[transition-state theory on r2SCAN+rVV10 with PBEsol's prefactor] single adsorbed Ir atom on Ir(111) surface-alloyed with Co to 25% of the top layer (remark: not checked against measurements; the program warned about an electronic state; the added element's arrangement is assumed): single-path hopping rate in the most favorable direction at 25 °C = 3.5e+06 s⁻¹, single-path hopping rate in the most favorable direction at 100 °C = 5.2e+07 s⁻¹, single-path hopping rate in the most favorable direction at 250 °C = 1.2e+09 s⁻¹, single-path hopping rate in the most favorable direction at 400 °C = 6.4e+09 s⁻¹
[transition-state theory on r2SCAN+rVV10] Mo/Ta(2 ML)/W(110) (single adatom, pseudomorphic film) (remark: not checked against measurements; the added element's arrangement is assumed): single-path hopping rate in the most favorable direction at 25 °C = 40000 s⁻¹, single-path hopping rate in the most favorable direction at 100 °C = 1.5e+06 s⁻¹, single-path hopping rate in the most favorable direction at 250 °C = 9.1e+07 s⁻¹, single-path hopping rate in the most favorable direction at 400 °C = 8.9e+08 s⁻¹
[transition-state theory on r2SCAN+rVV10 with RPBE's prefactor] Cu/Ni(100) (single adatom) (remark: this method missed its lab check on barriers): single-path hopping rate in the most favorable direction at 25 °C = 450 s⁻¹, single-path hopping rate in the most favorable direction at 100 °C = 43000 s⁻¹, single-path hopping rate in the most favorable direction at 250 °C = 7.6e+06 s⁻¹, single-path hopping rate in the most favorable direction at 400 °C = 1.4e+08 s⁻¹
[transition-state theory on RPBE with r2SCAN+rVV10's prefactor] single adatom of Ru on Cu(111) with one quarter of its top-layer sites taken by Zn (remark: not checked against measurements; the added element's arrangement is assumed; only a scale, as the barrier is under 3 kT): single-path hopping rate in the most favorable direction at 400 °C = 1.1e+11 s⁻¹